| Formula | Space group | Functional | Electrons per atom (filled shells, Y 4d) | Band centre from the Fermi level (filled shells, Y 4d) [eV] | Electrons per atom (filled shells, Rh 4d) | Band centre from the Fermi level (filled shells, Rh 4d) [eV] | Electrons per atom (filled shells, Ir 5d) | Band centre from the Fermi level (filled shells, Ir 5d) [eV] |
|---|---|---|---|---|---|---|---|---|
| Y₂RhIrIn₄ | #38 | r²SCAN | 2.0 | -2.50 | 8.5 | -2.31 | 8.2 | -2.43 |